formula & space group & case & theory & remark & result \\
\hline
amorphous form of InGaZnO$_{4}$ & - & O atom (neighbours Ga at 2.02 Å (which has 5 O), In at 2.08 Å (5 O), In at 2.10 Å (5 O), Zn at 2.40 Å (5 O); 2.55 Å from the defect) at an O vacancy holding one H (charge -1; as H on metal; the missing O was bonded to 1 In, 1 Ga and 1 Zn; nearest metals In at 1.6 Å, Ga at 1.7 Å, Zn at 2.5 Å, Zn at 2.7 Å and Ga at 3.7 Å) & r2SCAN ΔSCF & not checked against measurements; a learned potential made the glass; metals trap two of the electrons, and in HSE06 such forms are almost never as stable as charge +1; without the cell's charged background, about 0.2 eV higher per unit of positive charge & core-level O 1s binding-energy shift (relative to its element's mean in the defect-free film) -0.50 eV \\
grain-boundary Cl in fcc Cu (Σ27 symmetric tilt, (115) plane, [1$\bar{1}$0] axis) & - & substitutional at a Cu site 0.7 Å from the GB plane, one solute per 1.00 nm² & r2SCAN & this method missed its lab check & segregation energy from a substitutional site in bulk Cu (negative if bound) -0.30 eV \\
gas-phase reaction Al(N(CH3)2)2(CH3) → Al(N(CH3)2)(CH3N)(CH3) + CH3 & - & - & r2SCAN-D4//PBE0-D3(BJ) & not checked against measurements & reaction enthalpy at 298 K 322.5 kJ/mol \\
a-InGaZnO (In:Ga:Zn = 5:1:3) & - & O atom (bonded to 1 In and 3 Zn at 2.04 to 2.12 Å), defect-free, melt-quenched sample 3 & LAK on r2SCAN geometries & such values missed their lab check; a learned potential made the glass & quadrupole coupling C_Q of ¹⁷O 2.07 MHz \\
oxidative attack of aqueous HO$_{2}$⁻ on the Ge–Si bond of the Ge(SiH$_{3}$)F$_{2}$–SiH$_{3}$ cluster model of SiGe & - & extra explicit H2O: 3, etchant: 1 mol/L, reaction type: multistep oxidation & r2SCAN-D4/SMD//B3LYP-D4 & this method missed its lab check & Gibbs energy of the reactant complex relative to the separated reactants (25 °C) 10.6 kJ/mol; Gibbs energy of the first intermediate relative to the separated reactants (adduct, 25 °C) -32.7 kJ/mol; Gibbs energy of the second transition state relative to the separated reactants (Si-O forms, Ge-Si breaks and Ge-O breaks, 25 °C) 11.4 kJ/mol; Gibbs energy of the second intermediate relative to the separated reactants (with the bond broken and nothing in its place, 25 °C) -38.9 kJ/mol; Gibbs energy of the third transition state relative to the separated reactants (Ge-O forms and O-O breaks, 25 °C) -33.1 kJ/mol; Gibbs energy of the product complex relative to the separated reactants (25 °C) -497.0 kJ/mol \\
Cl-terminated Si(001)-(2×1) stepped surface whose SB step edges are rebonded & - & reaction SiH2(g) + Cl* → SiH2Cl* (insertion in a surface bond) at a surface Si atom that is rebonded to a step, 4.73 nm² surface cell & transition-state theory on r2SCAN+rVV10 & not checked against measurements; a higher saddle may lie on the way; a structure isn't fully relaxed & log10 of the rate of crossing the barrier in s⁻¹ (from the gas at 1 Torr, per free site, 600 °C) 4.6; log10 of the rate of crossing the barrier in s⁻¹ (from the gas at 1 Torr, per free site, 800 °C) 4.2; log10 of the rate of crossing the barrier in s⁻¹ (from the gas at 1 Torr, per free site, 1000 °C) 3.9 \\
Li$_{2}$CuSn & F$\bar{4}$3m, cubic & - & PBEsol + Boltzmann transport with electron-phonon scattering & the same calculation in r2SCAN missed its lab check on Hall coefficients for a constant mean free path & ordinary weak-field Hall coefficient at 295 K (negative if electron-like) 1.99 ×10⁻¹⁰ m³/C; phonon-limited Hall mobility at 295 K 29 cm²/(V s) \\
a Si dangling bond (backed by two C and one N) near the interface of nitrided SiO2 on 4H-SiC(11-20) & - & 0.6 Å into the 4H-SiC from interface 1, total charge 0, reaction: Si-H + HF → Si-F + H2 & r2SCAN & one path at one site in one model; not checked against measurements & energy of the initial state relative to the neutral passivated site alone and HF in the gas 0.06 eV; energy of the transition state relative to the neutral passivated site alone and HF in the gas 1.27 eV; reaction energy from separated reactants to separated products -1.44 eV \\
(001)-oriented TiO$_{2}$/GeO$_{2}$ superlattice in the rutile structure & - & 2/2 cation-plane stacking, stress-free, P$\bar{4}$21m symmetry, parent rutile axes (a ≤ b) & PBEsol on r2SCAN+rVV10 geometries & not checked against measurements & mean Born effective charge of O along a -2.63 e; mean Born effective charge of O along b -2.63 e; mean Born effective charge of O along c -2.96 e \\
CH$_{3}$C(NH)NH$_{2}$/Co(0001) & - & - & rev-vdW-DF2 & this method missed its lab check on binding energies & harmonic free energy of adsorption at 10 Pa (200 °C) -0.09 eV; harmonic free energy of adsorption at 10 Pa (300 °C) 0.21 eV; harmonic free energy of adsorption at 10 Pa (400 °C) 0.50 eV \\
single HCl molecule on suspended single-layer h-BN containing a one-ring, six-atom vacancy with 6 singly H-terminated edge atoms & - & - & HSE06-D3(BJ) on r2SCAN+rVV10 geometries & r2SCAN+rVV10 missed its lab check on the few such cases measured; partly strain, at r2SCAN+rVV10's lattice constant & energy relative to the free gas (at the transition state for passing through) 1.92 eV; barrier to pass through the sheet from its physisorption well 2.14 eV \\
a-Si$_{3}$N$_{4}$ with an areal density of 4.3 per nm² for NH$_{2}$ and 4.3 per nm² for NH & - & reaction [C4H10N]H* + Hf(NMe2)4 → [C4H10N]Hf(NMe2)3* + HNMe2 (Hf(NMe2)4 = tetrakis(dimethylamido)hafnium) at a full inhibitor layer of butylamine (bound by BuNH2 → C4H11N*; 1.7 per nm²), in-plane cell area 1.16 nm², pressure of the gas 10 Pa & transition-state theory on optB88-vdW//r2SCAN+rVV10 & not checked against measurements; an unconfirmed saddle; its edge-sharing tetrahedra may be unusually reactive; one patch of a glass that a learned potential made; other bonds change too; the slab has a lower form; with estimated vibrations & log10 of the net rate per site in s⁻¹, ignoring competing reactions (150 °C) -0.5; log10 of the net rate per site in s⁻¹, ignoring competing reactions (250 °C) -1.7; log10 of the net rate per site in s⁻¹, ignoring competing reactions (350 °C) -2.6 \\
solid Ta(C2H6NO)2(NMe2)3 (C2H6NO has SMILES CN(C)[O-]) & - & molecular crystal, SG P21/c, 4 f.u./primitive cell & rev-vdW-DF2 & - & density 1.708 g/cm³; lattice constant along the unique axis 13.050 Å \\
reaction Ru(C6H6)(chd)* → Ru(cyclo[CH2CHCHCHCHCH])(C6H6)* + H* on Ru(0001) precovered with 5.0 O per nm² & - & 1.59 nm² cell, chd: 1,3-cyclohexadiene & harmonic transition-state theory on optB88-vdW//rev-vdW-DF2 & the same calculation in rev-vdW-DF2 missed its lab check on clean surfaces' barriers; any barrier to entering the layer is left out; may be too fast, as any rise to the separated fragments isn't counted & log10 of the reaction probability per collision from the gas (300 °C, if the layer doesn't block it) -1.7 \\
step in which adsorbed Al(CH$_{3}$)$_{2}$Cl and adsorbed CuI react to give adsorbed Al(CH$_{3}$)$_{2}$ClI and adsorbed Cu on Al-terminated θ-CuAl$_{2}$(001) & - & - & harmonic transition-state theory on optB88-vdW//rev-vdW-DF2 & the same calculation in rev-vdW-DF2 missed its lab check on barriers; the surface itself rearranges; only an estimate, as no saddle converged & log10 of the backward rate constant in s⁻¹ (300 °C, per site at unit coverages) 8.2 \\
HCOOH adsorbed on Rh(211) precovered with 1.7 hfac per nm² & - & 1.78 nm² cell, hfac: hexafluoroacetylacetonate & rev-vdW-DF2 & the search may have missed a lower arrangement of the layer & net Bader charge on the adsorbate 0.07 e; work function change on adsorption -0.30 eV; highest harmonic wavenumber of the adsorbate 3022 cm-1 \\
Sr$_{2}$TiO$_{4}$:Pb (Ruddlesden-Popper structure, 1 Pb in place of Sr per 4 f.u.) & - & stress-free, space group Cm, the ideal Ruddlesden-Popper cell's axes a ≤ b & PBEsol & the same calculation in PBEsol on the r2SCAN+rVV10 structure missed its lab check & optical permittivity along a 5.55; optical permittivity along b 5.51; optical permittivity along c 5.12 \\
rutile TiO$_{2}$ supercell (8 formula units) with 1 La and 1 P substituting for Ti atoms & - & lowest in energy of the configurations sampled, zero-stress P1 structure, undistorted rutile axes a ≤ b, monodomain at 0 K with strain held fixed & LDA & the same calculation in r2SCAN+rVV10 missed its lab check; the rutile cell is partly reconstructed; undoped rutile TiO2 comes out much too soft & mean static permittivity 23.1; static permittivity along a 20.3; static permittivity along b 23.0; static permittivity along c 26.1 \\
cubic zinc-blende AlN with 41.7% of the cations substituted by Sc & - & fully relaxed, single Al$_{28}$Sc$_{20}$N$_{48}$ SQS & r2SCAN+rVV10 & not checked against measurements & energy relative to the wurtzite phase 156.6 meV per formula unit \\
clean C54-TiSi$_{2}$(001) & - & C atom (bonded to 3 H and C; one of 2 alike) of intact adsorbed AlMe2(OiPr), surface coverage 0.64 nm⁻² & r2SCAN+rVV10 & the thin slab distorts; the surface is metastable, as it has a lower form; a bond of the surface opens & bond length C-H 1.09 Å; bond length C-C 1.52 Å; height above the adsorbate-free surface's top heavy atom 3.7 Å \\
gaseous MnI(CO)3⁺ & - & cation of: tricarbonyliodomanganese & ωB97M-V//ωB97X-D3(BJ) & - & ground-state spin multiplicity 6 \\
isolated Li⁰–Zn⁰ atom pair & - & lowest-energy electronic state found & scalar-relativistic r2SCAN & - & highest occupied orbital energy (0.3 Å apart) -5.46 eV; highest occupied orbital energy (0.35 Å apart) -5.40 eV; highest occupied orbital energy (0.4 Å apart) -5.33 eV; highest occupied orbital energy (0.45 Å apart) -5.23 eV; highest occupied orbital energy (0.5 Å apart) -5.10 eV; highest occupied orbital energy (0.6 Å apart) -4.57 eV \\
indium zinc oxide (amorphous, 2 In per 1 Zn) & - & O atom (bonded to 1 In and 3 Zn; 3.02 Å from the defect) at interstitial H (charge -1; as H on metal; nearest metals Zn at 1.6 Å, In at 2.1 Å, In at 3.1 Å, In at 3.6 Å and Zn at 3.6 Å) & r2SCAN & not checked against measurements; a learned potential made the glass; usually not the lowest form at this charge; without the cell's charged background, about 0.2 eV higher per unit of positive charge; with the core hole its sign may differ & initial-state O 1s binding-energy shift (relative to its element's mean in the defect-free film) -0.07 eV; initial-state O 1s binding-energy shift (relative to the same atom without the defect) -0.09 eV \\
Al$_{3}$Lu & Pm$\bar{3}$m, cubic & interstitial Lu, with one Al atom displaced off-site & PBEsol + defect scattering theory & not checked against measurements; less reliable, as a host atom has left its site; another form may be the real one & residual resistivity in the dilute limit 28.5 μΩ cm per at.% \\